Computed values

Task: estimate the HSE06 result for a (110)-oriented surface of Sr3Ca4Zn (P4/mmm, tetragonal) (d_slab = 5.5 Å).
Answer: N(E) within ~0.2 eV of EF 0.990 states/eV per atom

Q: What does r²SCAN give for a neutral Sc vacancy (site 1 of 2) in Sc3HfPt12 (P4/mmm, tetragonal) (supercell size: 32 atoms)?
A: The mean outward NN displacement Δr around the defect is -0.050 Å and the largest atomic shift in the host crystal is 0.130 Å.

Q: What does r²SCAN give for a neutral Y vacancy in Y2Cu2Ga (C2/m) (35-atom cell)?
A: The N(E) within ~0.4 eV of EF is 0.652 states/eV per atom.

Q: What does PBEsol give for the (100) surface of Ti2Mo6Al (C2/m) (12.1 Å film)?
A: The surface energy γ is 3.49 J/m².

Task: estimate the HSE06 result for Si on the O site (next to 2 Mo and 1 Zn) in Zn2Mo3O8 (P6_3mc, hexagonal) (site fraction 1/16) (remark: doubtful: it includes the strain energy of another functional's geometry).
Answer: energy of substitution 4.01 eV

Q: What does r²SCAN give for a (110)-oriented surface of Ti5TaCo4 (P4/mmm, tetragonal) (d_slab = 8.3 Å) (remark: doubtful)?
A: The nearest-neighbor distance averaged over all atoms is 2.508 Å, the vertical distance between the film's topmost and bottommost nuclei is 6.464 Å and the smallest interatomic separation is 2.386 Å.

Q: What does r²SCAN give for the (10-10) surface of Li4BaBi2 (R-3m) (5.6 Å film) (remark: doubtful: the cells may differ in a second way, such as a distortion that only some of them made, so their differences needn't come from the stated change)?
A: The ionization potential is 3.12 eV.

Task: estimate the r²SCAN result for a neutral N vacancy (next to 4 Ga) in In2Ga4N5As (P3, trigonal) (36-atom supercell, elemental reference states).
Answer: defect formation enthalpy ΔHf 3.60 eV